DFT results

(C2H6)(CH4)(HCl)2(PBrF2) (P1), (30-1) surface; r2SCAN+rVV10; E_surf: 0.07 J/m2
Mg-Cd compound MgCd3 (Pm-3m), (211) surface plane; DFT (r2SCAN); E_surf: 0.59 J/m2
thallium lanthanum selenide (TlLaSe2) (R-3m), (0001) surface plane; r2SCAN+rVV10 (remark: may be polar); E_surf: 0.80 J/m2
Sc-Mo-Tc compound Sc2MoTc3 (P63/mmc), (10-11) surface plane; DFT (r2SCAN); E_surf: 2.42 J/m2
potassium fluoride (KF) (P63/mmc), (20-23) surface plane; DFT (r2SCAN); E_surf: 0.38 J/m2
calcium indium oxide (Ca9In3O2) (P-3m1), (01-11) surface plane; DFT (r2SCAN); E_surf: 0.75 J/m2
calcium zirconium oxide (Ca2Zr3O8) (C2/m), (100) surface plane; DFT (r2SCAN); E_surf: 0.80 J/m2
Zn3Te2S (Cmc21), (100) surface plane; DFT (r2SCAN); E_surf: 0.29 J/m2
iron nickel boride (Fe3Ni3B2) (P21), (101) surface plane; DFT (r2SCAN); E_surf: 2.48 J/m2
SbTe (Fm-3m), (221) surface plane; r2SCAN+rVV10; E_surf: 0.20 J/m2
LuAlTeO6 (P312), (10-10) surface plane; DFT (r2SCAN); E_surf: 1.55 J/m2
SnTe2 (P-3m1), (10-12) surface; r2SCAN+rVV10; E_surf: 0.31 J/m2